Calculated properties

- CoSb2-type IrN2, Hf replacing Ir (Hf_Ir), 1/16 substitution: HSE06 hybrid DFT (remark: doubtful: it includes the strain energy of another functional's geometry) energy of substitution -2.43 eV
- Ga9La3Mg2 [C2/m, monoclinic], neutral Ga-site vacancy (V_Ga) (12-fold site), supercell size: 28 atoms, reference: pure elements: HSE06 hybrid DFT (remark: doubtful: it includes the strain energy of another functional's geometry) formation energy E_f 1.41 eV
- Sc6Ge2PTe3 [C2/m]: DFT (PBEsol) (remark: without LO-TO splitting) highest-frequency Γ mode without LO–TO splitting 303 cm⁻¹
- Al5Pd6 [Immm, orthorhombic]: DFT (PBEsol) mean density of states in a window of roughly ±0.4 eV centred on EF 0.369 states/eV per atom, arithmetic mean of the Voigt and Reuss shear moduli 42.99 GPa, modulus of elasticity (Hill average) 117.8 GPa, VRH Poisson's ratio 0.371, polycrystalline longitudinal sound velocity 5.127 km/s, speed of sound (shear waves, polycrystal) 2.324 km/s
- SnSi3CGe3 [R3m, rhombohedral]: DFT (PBEsol) mean density of states in a window of roughly ±0.2 eV centred on EF 0.042 states/eV per atom
- CoLiNa2H6 [P-3m1, trigonal]: HSE06 hybrid DFT calculated electronic band gap 4.24 eV
- Hf3Ru2Pd [P4/mmm], (110) surface, 9.0 Å film: r2SCAN+SOC (remark: doubtful: it includes the strain energy of another functional's geometry) surface energy σ 2.02 J m⁻²
- Sr5Cu3 [Fmmm], neutral Sr vacancy (4-fold site), 32-atom cell: DFT (PBEsol) (remark: doubtful: it relaxed to a cell whose proportions differ from the given one's by over 8%) mean density of states in a window of roughly ±0.4 eV centred on EF 0.688 states/eV per atom
- PdSe2 [Pa-3, cubic]: TM mean density of states in a window of roughly ±0.4 eV centred on EF 0.586 states/eV per atom
- V2CoNiSi2 [R-3m], (11-20) surface, 5.7 Å film: PBEsol+DMFT maximum PM-phase persistent d-shell moment 2.326 μB, maximum instantaneous local moment of a d shell 2.849 μB
- ZnFe4Hf5 [P4/mmm, tetragonal]: HSE06 hybrid DFT calculated electronic band gap 0.00 eV
- CsLaPbF6 [P321]: DFT (PBEsol) electron effective mass 0.79 m_0
- SnHfSe4 [P-3m1, trigonal], vanadium replacing Sn, 1/6 substitution: rev-vdW-DF2 (remark: doubtful) M_tot per cell 0.123 μB, largest single-site spin moment (m_max) 0.083 μB
- ReLi5N4 [Pmmn, orthorhombic], (010) surface, 10.0 Å thick film: DFT (PBEsol) average nearest-neighbor distance 1.911 angstrom, distance between the top and bottom atomic planes of the slab 9.566 angstrom, separation of the closest pair of atoms 1.807 angstrom
- ZrIrP [P-62m], (10-10) surface, 22.1 Å film: rev-vdW-DF2 mean density of states in a window of roughly ±0.2 eV centred on EF 0.558 states/eV per atom
- VMn2S4 [C2/m, monoclinic], (110) surface, 9.2 Å thick film: DFT (PBEsol) (remark: doubtful) total magnetic moment per atom 0.84 μ_B/atom
- ordered AlAs0.4Sb0.6 [Cm, monoclinic], (010) surface, 6.3 Å thick film: DFT (PBEsol) surface energy σ 0.70 J m⁻²
- W8V [I4/mmm, tetragonal], (110) surface, 6.6 Å thick film: DFT (PBEsol) calculated electronic band gap 0.00 eV
- CsNa2H2F [Immm], (010) surface, 9.2 Å film: HSE06 hybrid DFT distance between the top and bottom atomic planes of the slab 7.196 angstrom, separation of the closest pair of atoms 2.168 angstrom
- MnCr2V [I4/mmm, tetragonal], (100) surface, 6.0 Å thick film: r2SCAN meta-GGA (remark: doubtful) mean density of states in a window of roughly ±0.2 eV centred on EF 0.727 states/eV per atom, DOS spin polarization near EF -17.60 %, largest single-site spin moment (m_max) 2.914 μB
- chalcopyrite CdSiP2, Bi replacing Cd (Bi_Cd), 1/10 substitution: r2SCAN+rVV10 energy of substitution 2.49 eV
- ordered In0.875Ga0.125As0.5Sb0.5 [Pm, monoclinic], Ge replacing As (Ge_As) (site 1 of 4), 1/8 substitution: r2SCAN meta-GGA energy of substitution 0.96 eV
- Be2HgZnSe4 [Cm], (010) surface, 3.9 Å film: HSE06 hybrid DFT calculated smallest valence-to-conduction band gap at the same k-point 3.474 eV
- HfTi2MoN4 [P-3m1]: r2SCAN meta-GGA formation energy -1.31 eV per atom